Computed values

We ran r2SCAN + T-matrix and Boltzmann transport on a substitutional Sc atom in C (carbon) in Fd3̄m, #227 (charge state +1, free-carrier scattering neglected, defect concentration 1 × 10²⁰ cm⁻³) (remark: this method missed its lab check on dopants that give free carriers; rough, as its electronic state depends on the k-points) and found that its lattice thermal conductivity at 200 K is 778 W/(m K), its lattice thermal conductivity at 400 K is 406 W/(m K) and its lattice thermal conductivity at 600 K is 358 W/(m K).
When the [001] step on the (110) surface of Cu (copper) in Fm3̄m, #225 (no reconstruction, monolayer-high, from the (430) vicinal surface with 8.8 Å wide terraces) is calculated with LDA on rescaled PBEsol geometries (remark: the same calculation in r2SCAN+rVV10 missed its lab check), the step formation energy per period is 171 meV and the step formation energy per length is 48.6 meV/Å.
We ran transition-state theory on PBE0-D3(BJ) on r2SCAN+rVV10 geometries on one HF molecule in amorphous sp² network of BN (remark: not checked against measurements; the glass is a bond-switching model; for the intact gas, which may also react with the glass; may be too low, as a cell with no path isn't counted; uncertain by an order of magnitude or more; a real film may be far more permeable; in some cells the gas reacts beyond the saddle) and found that its log10 of the permeability in mol/(m s Pa) (dilute gas, 200 °C, median over 2 cells) is -29.0 and its log10 of the permeability in mol/(m s Pa) (dilute gas, 400 °C, median over 2 cells) is -24.8.
When AlH(CH₃)₂(ads) + TiBr₄(ads) → AlH(CH₃)₂Br(ads) + TiBr₃(ads) on Al-terminated γ-TiAl(110) is calculated with harmonic transition-state theory on optB88-vdW//rev-vdW-DF2 (remark: the same calculation in rev-vdW-DF2 missed its lab check on barriers; a bond is so stretched that an adsorbate may be little more than its pieces; the barrier may be too low, as DFT didn't follow the whole path), the log10 of the backward rate constant in s⁻¹ (300 °C, per site at unit coverages) is 3.8.
When gaseous TaBr⁻ (quartet, anion of: tantalum monobromide) is calculated with ωB97X-D3(BJ), the Hirshfeld charge on the Ta atom is -0.55 e, the Hirshfeld charge on the Br atom is -0.45 e, the Hirshfeld spin population on the Ta atom is 2.90 and the Hirshfeld spin population on the Br atom is 0.10.
We ran r2SCAN ΔSCF on r2SCAN+rVV10 geometries on an N atom (in C4H13N2OZr; bonded to 2 C and Zr) of the adsorbed product of the step O-Zr(NMe2)3* + H2O → O-Zr(NMe2)2(OH)* + HNMe2 (earlier: Zr(NMe2)4 binds at O-H and loses NMe2 as HNMe2) on hydroxylated monoclinic ZrO2(-111), with 4.5 bridging OH per nm² (coverage 0.75 per nm²) (remark: its lab check passed, but had no case like this; the product may have lower forms) and found that its core-level N 1s binding energy (from the vacuum level of the adsorbate-free surface, calibrated to one measured line) is 402.37 eV.
When the Co-doped (112̄1)[11̄00] symmetric tilt grain boundary in hcp Ru (substituted for Ru, areal solute concentration 1.19 atoms/nm²) is calculated with DFT-LDA (remark: the functionals differ on the solute's moment), the magnetic moment of the Co solute is 0.00 μB.
When the initial uptake of B2H6 with no inhibitor on bare Si0.5Ge0.5(100), with buckled dimers (p(2×2)) versus amorphous SiO2 with 4.1 OH per nm² (under 10 Pa of precursor) is calculated with transition-state theory on HSE06-D3(BJ)//r2SCAN+rVV10 (no better than guessing on published processes) (remark: r2SCAN+rVV10 missed its lab check on sticking probabilities; first steps on ideal surfaces, not a film's selectivity; one patch of a glass that a learned potential made; the limits are for a further step that takes 1 s or no time; the slab has a lower form; this approach missed its lab check on selectivity; uptake on bare SiGe may be too low), the lower limit of log10 of the uptake rate on bare SiGe over that on SiO2 (400 °C) is 2.2, the lower limit of log10 of the uptake rate on bare SiGe over that on SiO2 (500 °C) is 0.3, the lower limit of log10 of the uptake rate on bare SiGe over that on SiO2 (600 °C) is -1.1, the upper limit of log10 of the uptake rate on bare SiGe over that on SiO2 (400 °C) is 6.3, the upper limit of log10 of the uptake rate on bare SiGe over that on SiO2 (500 °C) is 5.4 and the upper limit of log10 of the uptake rate on bare SiGe over that on SiO2 (600 °C) is 4.8.